First-principles data

C diffusion along the Σ19 (331)[1-10] symmetric tilt grain boundary in fcc Cu
functional: r2SCAN
remark: this method missed its lab check
E(substitutional C) − E(most stable C state there): 1.18 eV
ΔE(C_i) relative to the most stable C state there: 0.00 eV